Computed values

orthorhombic Pb$_{2}$As$_{2}$O$_{7}$ in #74 by r²SCAN → mass per unit volume 8.34 g cm⁻³, E$_{compound}$ − E$_{competing}$ phases 211 meV/atom, cohesive energy 4.06 eV/atom; vs experiment: Pb2As2O7 (phase not stated): density 6.85 g/cm³ (288 K)
Rh by r²SCAN → magnetic moment 0.0 Bohr magnetons per atom
(11$\bar{2}$4)-oriented hexagonal BaPtSb surface in #194 by r²SCAN → surface energy σ 0.7 J/m^2
monoclinic (NS$_{2}$)(AsF$_{6}$) in #12 by HSE → calculated band gap 3.3 eV
cubic Ba$_{3}$Sc$_{2}$W$_{2}$O$_{12}$ in #224 by r²SCAN → calculated band gap 2.7 eV
hexagonal Ti$_{5}$BSb$_{3}$ in #193 by GGA-PBEsol → enthalpy of formation -0.7 eV/atom
(10$\bar{1}$)-oriented CaAl$_{2}$O$_{4}$-II surface by r²SCAN → surface energy σ 1.5 J/m^2
monoclinic Rb$_{2}$NaCa$_{4}$CuI$_{12}$ in #12 by r2SCAN+rVV10 → mass per unit volume 3.85 g cm⁻³, cohesive energy 3.25 eV/atom
VWMn2Fe2AlSi in P-4m2, (101) surface, no spin by r²SCAN → surface energy σ 3.6 J/m^2
Sc4Co2GaGe in P4/mmm, (312) surface by r²SCAN → surface energy σ 1.7 J/m^2
orthorhombic BaSc$_{4}$Ru$_{2}$Sn in #63, compare: mixture by RPBE → volume V from the Hammer–Hansen–Nørskov functional (RPBE) 25.06 Å³/atom, formation energy computed using the RPBE functional -0.534 eV/atom
MgCd2O3 in C2/m by r²SCAN → magnetic moment 0.0 Bohr magnetons per atom
orthorhombic ThB$_{2}$O$_{5}$ in #30 by HSE → calculated direct gap E$_{g}$^dir 6.10 eV, mass per unit volume 7.75 g cm⁻³; vs experiment: ThB2O5 (monoclinic, C2/m): density 5.53 g/cm³
orthorhombic BaSi$_{4}$O$_{9}$ in #40, carriers: electrons by HSE → HSE06 electron effective mass along the lightest direction 0.49 m₀, HSE06 conduction-band effective mass in the heavy-mass direction 0.51 m₀, assured m*$_{DOS}$,e (HSE06) 0.49 m₀, n-type Fermi surface complexity factor N$_{v}$*K* from HSE06 1, assured electron complexity factor (HSE06) 1, minimum same-k energy spacing from the lowest conduction band to the next near the conduction band minimum in HSE06 1.13 eV
rhombohedral TiVB$_{2}$C in #166 by r²SCAN → average volume per atom 9 Å³/atom
monoclinic Cu$_{3}$Be$_{2}$B$_{3}$Te$_{8}$ in #7 by DD-RSH-CAM with spin-orbit coupling → calculated DD-RSH-CAM minimum direct gap minus fundamental gap 0.06 eV
Rb2Mg2W3O12 in P213 by derived from HSE06, and from the study of self-trapping (r2SCAN, with the carrier's self-interaction removed), with any spin-orbit correction → calculated E$_{g}$ (incl. any SOC shift) − small electron polaron level depth 3.33 eV
monoclinic CaAg$_{3}$F$_{6}$ in #12 by r²SCAN → largest atomic magnetic moment 0.35 Bohr magnetons, saturation magnetization 0.00 T, energy by which FM order is favored over the best competing order -3.3 meV per magnetic atom
tetragonal EuGa$_{14}$SiAs$_{16}$ in #121 by HSE → calculated band gap 0.7 eV
rhombohedral (H$_{3}$O)NH$_{4}$Ge$_{2}$I$_{6}$ in #146 by r2SCAN+rVV10 → bulk modulus B$_{0}$ 13 GPa
Ba4RuO5 in Immm by SCAN → enthalpy of formation -2.4 eV/atom
(111)-oriented elpasolite Cs$_{2}$AgBiCl$_{6}$ surface by r²SCAN → surface energy σ 0.2 J/m^2
(001)-oriented tetragonal MgPt$_{4}$Sn surface in #139 by GGA-PBEsol → surface energy σ 0.2 J/m^2
ScPd5Au4 in Cmmm by r²SCAN → average volume per atom 16 Å³/atom